Ca5Ge2Sb2 [Cmce, orthorhombic] / r2SCAN+rVV10 / mean Bader basin volume V_Bader of Ca 15.5 Å³ / mean Bader basin volume V_Bader of Ge 39.2 Å³ / mean Bader basin volume V_Bader of Sb 50.6 Å³
Mg2CrTi3S8 [R-3m, rhombohedral] / DFT (r2SCAN) / Cr 3d PDOS at EF (states/eV/Cr atom) 0.27 / Ti 3d PDOS at EF (states/eV/Ti atom) 1.86 / S 3p PDOS at EF (states/eV/S atom) 0.091